First-principles data

amorphous InGaZnO4 of low density (5.24 g/cm³), O atom (bonded to 2 In, 1 Ga and 1 Zn; 2.02 Å from the defect) at interstitial H (charge -1; as a hydroxyl; nearest metals Ga at 2.4 Å, Zn at 2.5 Å, Ga at 2.6 Å, Zn at 2.6 Å and Zn at 3.0 Å); HSE06 on r2SCAN geometries (remark: such values missed their lab check; a learned potential made the glass; metals trap two of the electrons, and in HSE06 such forms are almost never as stable as charge +1; includes a lasting rearrangement of the glass); ¹⁷O C_Q -3.29 MHz